With r²SCAN, we obtain for cubic Cu6 O8 Sc1 (space group #225) a ρ of 4.90 g/cm3, an energy above the lowest-energy combination of other phases of 12 meV atom⁻¹, a cohesive energy per atom of 4.58 eV/atom and a DOS at the Fermi level of 0.10 per eV per atom.
With r²SCAN, we obtain for monoclinic F6 Rb2 S1 (space group #7) a ρ of 3.15 g/cm3, an energy above the lowest-energy combination of other phases of 34 meV atom⁻¹ and a cohesive energy per atom of 3.34 eV/atom.
With r2SCAN+rVV10, we obtain for AsF5 (space group P63/mmc) a ρ of 3.43 g/cm3, an energy above the lowest-energy combination of other phases of -224 meV atom⁻¹ and a cohesive energy per atom of 3.50 eV/atom.
Calculations on orthorhombic Ce2 Ru5 Si4 (space group #69) with r²SCAN yield a ρ of 7.91 g/cm3, an energy above the lowest-energy combination of other phases of 60 meV atom⁻¹, a cohesive energy per atom of 6.08 eV/atom and a DOS at the Fermi level of 0.72 per eV per atom.
With r²SCAN, we obtain for monoclinic B1 Cu1 S3 (space group #14) a ρ of 3.21 g/cm3, an energy above the lowest-energy combination of other phases of 84 meV atom⁻¹ and a cohesive energy per atom of 4.10 eV/atom.
With r²SCAN, we obtain for orthorhombic B2 Gd1 Mn1 (space group #62) a ρ of 7.73 g/cm3, a cohesive energy per atom of 5.34 eV/atom and a DOS at the Fermi level of 0.31 per eV per atom.
Calculations on hexagonal Ba3 Na1 Rh1 (space group #194) with r2SCAN+rVV10 yield a ρ of 3.94 g/cm3, an energy above the lowest-energy combination of other phases of -14 meV atom⁻¹, a cohesive energy per atom of 2.88 eV/atom and a DOS at the Fermi level of 0.79 per eV per atom.
With GGA-PBE, we obtain for NbB2 (space group I41/amd) a ρ of 6.84 g/cm3, an energy above the lowest-energy combination of other phases of 17 meV atom⁻¹, a cohesive energy per atom of 7.21 eV/atom and a DOS at the Fermi level of 0.35 per eV per atom. Experiment gives NbB2 (P6/mmm) a cohesive energy of 480.3 kcal/mol (derived from formation enthalpy at 298 K). Experiment gives NbB2 (hexagonal, P6/mmm) a density of 6.97 g/cm³.